Calculated properties

Formula	Space group	Method	Result
LaY3N4	P2/c	DFT-r2SCAN	hydrostatic pressure coefficient of the energy gap -10.5 meV/GPa; theoretical band gap volume deformation potential 1.66 eV; theoretical derivative of the smallest direct gap with respect to ln V 1.66 eV; modulus of hydrostatic compression 157 GPa
Y$_2$Pd$_2$Ge	C2/c	DFT-r2SCAN	formation energy -0.94 eV per atom
NaEuBO$_3$	C2/m	DFT-r2SCAN	5d-projected electron count per Eu site in the occupied bands 0.8; occupied Eu 5d band center relative to the valence band maximum -6.44 eV; 4f-projected electron count per Eu site in the occupied bands 7.0; occupied Eu 4f band center relative to the valence band maximum -0.20 eV; 2p-projected electron count per B site in the occupied bands 1.1; occupied B 2p band center relative to the valence band maximum -8.09 eV
SrMg$_2$Ge$_2$	I4/mmm	DFT-r2SCAN	principal EFG component V$_{zz}$ at the Sr site 1.97 ×10²¹ V/m²; Sr-site field-gradient asymmetry parameter 0.00; Sr NQCC (absolute value) 14.5 MHz; Sr NQR frequency ν$_{NQR}$ (highest line) 2.42 MHz; principal EFG component V$_{zz}$ at the Mg site -0.25 ×10²¹ V/m²; Mg-site field-gradient asymmetry parameter 0.00